First-principles data

Within LDA, As1 Ba2 Ca2 Li4 Sb3 (space group Cm) (remark: doubtful: it includes the strain energy of another functional's geometry) is found to have a formation energy of -1.0 eV per atom.
Hf1 O8 Si1 Sn2 (space group Cmmm) was studied in GGA-PBEsol (remark: without LO-TO splitting), where its highest zone-center phonon frequency equals 796 cm⁻¹.
In2 Mg1 Se6 Zn2 (space group P1) (ε_biax = +1% in the (100) plane) was studied in MACE-MPA-0 (machine-learned potential), where its volume equals 28 Å³ per atom.
Within LDA, Pt2 Ta1 (space group Immm) (remark: without LO-TO splitting) is found to have a highest zone-center phonon frequency of 176 cm⁻¹.
Within GGA-PBEsol, Ti4RhAu3 (space group I4/mmm) is found to have a density of 11.75 g/cm³, a mean distance to the nearest neighbour of 2.804 Å, a lattice constant a of 5.627 Å, a lattice constant c of 7.906 Å and a mean distance from the Ti site to its 12 nearest neighbours of 2.807 Å.
Hg5 Se5 Sn1 Te1 (space group P3m1) was studied in optB88-vdW, where its density of states within about 0.4 eV of the Fermi level equals 0.361 states/eV per atom.
WPt3 (space group P4/mmm) was studied in r²SCAN, where its resistivity from phonons at 300 K (in the basal plane) equals 7.642 μΩ cm, its resistivity from phonons at 300 K (along c) equals 20.21 μΩ cm, its electron-phonon coupling constant λ equals 0.425 and its electrons' mean free path at 300 K equals 8.336 nm.
Cs1 F6 Ge1 Li1 (space group P312) was studied in optB88-vdW, where its formation energy equals -2.9 eV per atom.
Br4 In1 K3 (space group I4/mmm) was studied in LDA, where its volume equals 33 Å³ per atom.
Within r²SCANh, Ca1 Mg1 Rb2 Sb2 (space group P-4m2) is found to have a theoretical band gap of 2.0 eV.
Al4 As1 P1 Sb2 (space group Amm2) was studied in TASK, where its hole mass (harmonic mean over directions) equals 0.274 m_e.
Nb1 Pt3 (space group Pm-3m) (ε_biax = +0.5% in the (001) plane) was studied in BEEF-vdW, where its density of states within about 0.2 eV of the Fermi level equals 1.459 states/eV per atom, its mean Fermi velocity equals 2.225 10⁵ m/s, its energy relative to the unstrained cell equals 0.684 meV/atom and its mean in-plane stress, positive in tension equals 1.359 GPa.
Within HSE, B3 Ca5 F1 O9 (space group Cm) (at 2 gigapascals) is found to have a theoretical smallest direct gap of 6.170 eV.
Within DD-RSH-CAM, I3 Rb2 Tl1 (space group Immm) is found to have a theoretical band gap of 5.2 eV.
Ge2 Ni6 Si1 (space group P-6) was studied in HSE (remark: doubtful: it relaxed to a cell whose proportions differ from the given one's by over 8%), where its formation energy equals -0.4 eV per atom.
Ca1 K2 P4 Rb2 Sr3 (space group Fmm2) was studied in r²SCAN, where its density equals 2.620 g/cm³, its mean distance to the nearest neighbour equals 3.068 Å, its lattice constant a equals 10.59 Å, its lattice constant b equals 10.59 Å, its lattice constant c equals 15.29 Å and its mean distance from the P site to its first shell of neighbours equals 3.170 Å.